Calculated properties

Q: What does r2SCAN meta-GGA give for the point defect Sb_Ge in wurtzite-derived MnGeN2 (1/8 substitution)?
A: The net spin magnetisation per cell is 0.998 μ_B and the highest spin moment of any atom is 4.079 μ_B.

Task: estimate the r2SCAN+D4 result for As substituting for Se in Mg6S5Se [C2/m] (1 in 6) (remark: doubtful: it includes the strain energy of another functional's geometry).
Answer: energy of substitution 3.08 eV